formula; symmetry; functional; remark; formation energy [eV/atom]
Mg2GeTe4; I-42m; SevenNet-l3i5+D3(BJ) (machine-learned potential); doubtful: it relaxed to a cell whose proportions differ from the given one's by over 8%; -0.42
CdMn2Rh3; P4/mmm; PET-OMat-S (machine-learned potential); -; -0.17
MgGe2ZnO4; Pmm2; RPA@r²SCAN; -; -1.44
CsKInBi; R3m; LDA; -; -0.24
Ti4C3As; R-3m; PBEsol; -; -0.92
NiGa2; P4/mmm; HSE06; doubtful: it includes the strain energy of another functional's geometry; -0.33
InAl3PBi3; Pmm2; LAK; doubtful: it includes the strain energy of another functional's geometry; -0.06
CsRbCdFeH6; P3m1; HSE06; -; -0.12
P3Cl14Br; I4/m; PBEsol; -; -0.67
FeCoPtNi; Pmmm; LDA; doubtful: it includes the strain energy of another functional's geometry; -0.09
TaWSi; P-62m; LDA; doubtful: it includes the strain energy of another functional's geometry; -0.45
Zr4Ni4Si3Ge; Pm; HSE06; -; -0.95